First-principles data

We ran r²SCAN-D4/SMD//B3LYP-D4 on the SiH-Si + HF2⁻ reaction in water (Si–Si cleavage below the dimer, H-capped Si9 cluster of Si(100)) (3 additional explicit water molecules, 1 M etchant, associative mechanism) (remark: this method missed its lab check) and found that its G(reactant complex) − G(separated reactants) at 25 °C is 28.7 kJ mol⁻¹, its relative Gibbs free energy of TS1 (Si-F bond forming and 2 H transfers, 25 °C, separated reactants set to zero) is 68.0 kJ mol⁻¹, its ΔG_IM relative to the sum of the isolated reactants (adduct intermediate, T = 25 °C) is 61.9 kJ mol⁻¹, its Gibbs energy ΔG of the second TS (silicon–silicon bond cleavage and hydrogen transfer) relative to the separate reactants at 25 °C is 106.9 kJ mol⁻¹ and its relative Gibbs energy of the post-reaction complex (25 °C, separated reactants as zero) is -40.7 kJ mol⁻¹.
We ran optB88-vdW//rev-vdW-DF2 on the reaction Al(iPr-amd)Cl2* → Al(iPr-amd)Cl* + Cl* on Al/Cu-terminated η2-CuAl(001) (axes b < c < a) (iPr-amd: N,N'-diisopropylacetamidinate) (remark: the same calculation in rev-vdW-DF2 missed its lab check) and found that its energy barrier for the surface reaction from the adsorbed initial state is 0.00 eV and its apparent activation energy relative to the gas-phase reactant is -1.84 eV.
We ran PW6B95-D3(BJ)//ωB97X-D3(BJ) on the reactant complex of the gas-phase abstraction Pt(CH3)2(cod) + F → Pt(cyclo[CH2CH2CHCHCH2CHCHCH])(CH3)2 + HF (doublet; cod: 1,5-cyclooctadiene) (remark: not checked against measurements) and found that its ΔH_298 with respect to the isolated reactants is -183.8 kJ mol⁻¹.
We ran RPBE//rev-vdW-DF2 on SiH2Cl2* dissociation to SiHCl2* + H* on the (100) face of Ni-terminated δ-Ni2Si, axes chosen so that b < a < c, carrying 13.4 Si per nm² (surface cell area 1.05 nm²) (remark: the surface itself rearranges; the reactant is unbound in this method, so this means little) and found that its energy barrier for the surface reaction from the adsorbed initial state is 0.67 eV.
We ran HSE06 at r²SCAN's lattice on a substitutional nitrogen impurity at the carbon site adjacent to a carbon-on-silicon antisite in 4H-SiC (4H polytype, charge 0, Cs symmetry, local vibrational mode: the 3rd highest of 3, mostly of atoms other than the defect's C and N, in a phonon gap) (remark: its lab check passed, but had no case like this) and found that its harmonic vibrational frequency is 714 cm^-1.
When the dissociation step *CHCCHCHCO → *CHCHCCH + *CO on the (100) facet of Ir is calculated with rev-vdW-DF2 (remark: this method missed its lab check), the energy barrier for the surface reaction from the adsorbed initial state is 0.35 eV.
When the reaction Ni(CH2CHCH2)(Cp)* → Ni(CH2CHCH2)* + (Cp)* on Si-terminated NiSi2(111) precovered with 5.2 CH3 per nm² (surface cell area 1.15 nm²) is calculated with optB88-vdW//rev-vdW-DF2 (remark: the same calculation in rev-vdW-DF2 missed its lab check on clean surfaces' barriers; DFT didn't follow the whole path; the clean surface's value is doubtful; it binds differently on the clean surface), the difference in gas-referenced transition-state energy between the covered and clean surfaces (covered − clean) is 1.21 eV.
We ran harmonic transition-state theory on rev-vdW-DF2 on the reaction MoH2(EtCp)2* → MoH2(cyclo[C(CHCH3)CHCHCHCH])(EtCp)* + H* on Mo(110) precovered with 9.1 H per nm² (surface cell area 1.75 nm²) (remark: this method missed its lab check on clean surfaces' barriers; an adsorbate's ring lies on the surface, and has nearly left its metal; may be too fast, as any rise to the separated fragments isn't counted) and found that its log10 of the forward rate constant in s⁻¹ at 200 °C is 7.1, its log10 of the forward rate constant in s⁻¹ at 300 °C is 8.0 and its log10 of the forward rate constant in s⁻¹ at 400 °C is 8.7.